We ran GGA-PBEsol on the tetragonal (P42/nmc) phase of ZrO$_{2}$ doped with Er on 6.25% of cation sites, with 1.56% of the O sites vacant for charge compensation (clamped to the polar phase's (001) plane at -2% biaxial strain, in its own lowest orientation, one quasi-random Zr30Er2O63 cell) (remark: not checked against measurements) and found that its tr(ε$_{∞}$)/3 is 5.52. We ran LAK on r2SCAN geometries on an O atom (bonded to 1 In and 2 Ga; 3.33 Å from the defect) at an O vacancy (charge 0; the missing O was bonded to 2 In, 1 Ga and 1 Zn; nearest metals In at 1.4 Å, Ga at 1.6 Å, In at 2.5 Å, Zn at 2.6 Å and Ga at 3.7 Å) in amorphous In-Ga-Zn-O (In:Ga:Zn = 1:3:2) (remark: such values missed their lab check; a learned potential made the glass) and found that its ¹⁷O NMR quadrupolar coupling parameter C_Q is 4.11 MHz. We ran ωB97X-D3(BJ) on gaseous MgCl(NMe2) (name: chloro(dimethylamido)magnesium) and found that its E$_{ZPE}$ is 2.256 eV. When amorphous Ru$_{37}$Ta$_{37}$N$_{26}$ with one added Cu atom (relaxed from the largest voids, mean over sites) is calculated with PBEsol on r2SCAN geometries (remark: not checked against measurements; a learned potential made the glass), the insertion energy relative to bulk Cu is 1.02 eV. We ran r2SCAN+rVV10 on the reaction N-H* + ZrCp(NMe2)3 → N-Zr(C5H5)(NMe2)2* + HNMe2 (first ligand exchange) on β-phase Si$_{3}$N$_{4}$(0001) with surface group densities of 6.0 nm⁻² (NH$_{2}$) and 6.0 nm⁻² (NH) (1.50 nm² cell) and found that its ZPE correction to the activation barrier, relative to the adsorbed state is -0.10 eV, its ZPE correction to the transition state energy, referenced to the separated reactants is -0.07 eV, its ΔE$_{ZPE}$ of adsorption, prior to reaction is 0.03 eV and its zero-point energy correction to the reaction energy from the separated reactants to the separated products is 0.00 eV. When an O vacancy with added N near the interface of amorphous Al2O3 on amorphous InGaZn4O7 (1.0 Å into the amorphous InGaZn4O7 from interface 1) is calculated with HSE (remark: one site in one model; includes a wider rearrangement of the stack; this method missed its lab check), the thermodynamic transition level ε(+2/0) relative to the valence band maximum of amorphous InGaZn$_{4}$O$_{7}$ is 1.38 eV and the thermodynamic transition level ε(+2/-1) relative to the valence band maximum of amorphous InGaZn$_{4}$O$_{7}$ is 1.34 eV. We ran HSE on an O vacancy near the interface of Al2O3 on 4H-SiC(0001) (5.4 Å into the amorphous Al2O3 from interface 1, the Si face, (0001), of 4H-SiC against Al2O3, at a site bonded to 3 Al) (remark: one site in one model; includes a wider rearrangement of the stack; a lower structure may be missing; this method missed its lab check) and found that its disproportionation energy U_eff for 2 D^q → D^(q+1) + D^(q−1), q = +1 is -1.14 eV. We ran RPBE + Boltzmann transport with electron-phonon scattering on V2H in C2/m (axes b < a < c) (remark: the same calculation in r2SCAN missed its lab check on Hall coefficients for a constant mean free path; the lattice has imaginary phonons at 295 K in one or more functionals) and found that its direction-averaged initial slope dρ_H/dB of the ordinary Hall resistivity at 295 K (negative if electron-like) is 1.83 ×10⁻¹⁰ m³/C and its lattice-scattering-limited Hall mobility at 295 K based on averages over directions is 6.1 cm²/(V s). When a C atom (bonded to 2 H and 2 C; one of 2 alike) of intact adsorbed BuOH on Ru(0001), with a quarter layer of O in hcp hollows (2×2) (coverage 0.99 per nm²) is calculated with r2SCAN ΔSCF on r2SCAN+rVV10 geometries (remark: its lab check passed, but had no case like this; the hole is probably overscreened in this small cell), the BE(C 1s) relative to the Fermi edge with single-line experimental calibration is 284.60 eV. When a single Cu adatom on the Cu_0.75In_0.25 surface alloy on Cu(100) (alloyed in the top layer only) is calculated with r2SCAN+rVV10 (remark: the adatom is metastable, as it's lower once it enters or rearranges the surface; the added element's arrangement is assumed), the shortest interatomic distance to Cu at the equilibrium adsorption site (lowest in energy) is 2.35 angstrom, the adsorption height at the most stable site, measured from the clean surface's topmost atom is 1.13 angstrom, the net Bader charge at the lowest-energy adsorption site is -0.04 e and the size of the adatom's Hirshfeld spin moment at its lowest-energy binding site is 0.00 μ_B. When the etch step (*Si)2(*SiH)GeF + HF(g) + H2O(g) → (*Si)(*SiH)GeF2 + *SiH + H2O(g) (HF breaking the Ge-Si back bond, with H2O as the proton's relay) on Si$_{0.5}$Ge$_{0.5}$(100)-(2×1) with its dimer atoms each bearing one H (at a site where one Ge atom starts bonded to F at 1.76, Si at 2.40, Si at 2.41, Si at 2.45 Å, 1.22 nm² cell) is calculated with HSE06-D3(BJ)//r2SCAN+rVV10 (remark: not checked against measurements; one random arrangement of the alloy), the ΔE$_{co}$-ads of the two molecules prior to reaction (negative means binding) is -0.94 eV. We ran PBEsol on HSE06 geometries on Al on Si's site next to interstitial F in α-quartz SiO2 in P3221 (charge +1, spin 1/2, about C1 symmetry, nucleus: O with 1 Si at 1.66 Å and 1 Al at 1.74 Å, with the most spin) (remark: a lower, rearranged state exists; HSE06, which gave the structure, may spread the hole too far; the sign means little, as η is near 1) and found that its ¹⁷O quadrupolar coupling constant C$_{Q}$ is -3.47 MHz. When the breaking of the Zr-O bond in a cluster model of ZrO$_{2}$, Zr(OH)$_{2}$F-OZr(OH)$_{3}$, on reaction with F⁻ in the aqueous phase (3 further explicit waters, etchant at 1 mol/L, a path on which the metal first binds the new group) is calculated with PBE0-D3(BJ)/SMD//B3LYP-D4 (remark: this method missed its lab check; the change with temperature is unreliable; the metal has fewer neighbors than in many solids, so may react far more easily than its film; the metal may hold too few waters; ωB97M-V's barriers on metals are below measured ones; forms with a further bridge, which can be much lower, were left out), the per-bond log10 TST rate (rate in s⁻¹) for 1 M etchant at T = 80 °C is 5.2. We ran PBEsol ΔSCF on r2SCAN+rVV10 geometries on a Cl atom (bonded to Si and Co of the surface) of reacted SiMe2Cl2 (split into C2H6ClSi (on Co) and Cl (on Co and Si)) on (111)-oriented CoSi$_{2}$ with a bare surface ending in the atomic planes Si, Co, Si (coverage 0.91 per nm²) (remark: not checked against measurements; other products may be lower) and found that its core-level Cl 2p3/2 binding-energy shift (relative to Cl bonded to Si in gaseous SiMe2Cl2, after adding the adsorbate-free surface's work function) is -1.71 eV. When an N atom (bonded to 2 C and W, and to Al of the surface; one of 2 alike) of intact adsorbed W(NtBu)2(NMe2)2 on clean α-Al$_{2}$O$_{3}$(0001) slab (coverage 0.73 per nm²) is calculated with r2SCAN ΔSCF on r2SCAN+rVV10 geometries (remark: not checked against measurements), the core-level N 1s binding-energy shift (relative to N bonded to 2 C and W in gaseous W(NtBu)2(NMe2)2) is 0.73 eV, the initial-state part of the N 1s shift (relative to N bonded to 2 C and W in gaseous W(NtBu)2(NMe2)2) is 1.39 eV and the final-state (screening) part of the N 1s shift (relative to N bonded to 2 C and W in gaseous W(NtBu)2(NMe2)2) is -0.66 eV. We ran HSE on an O vacancy holding one H in amorphous InGaZnO4 of low density (5.53 g/cm³) (mean over sites) (remark: a learned potential made the glass; not checked against measurements; leaves out levels buried in the valence band, so may be too shallow; some of its traps are shallow in r2SCAN, and may ionise in a larger cell) and found that its position of the filled Kohn-Sham defect state relative to the CBM, q = -1 is -1.05 eV.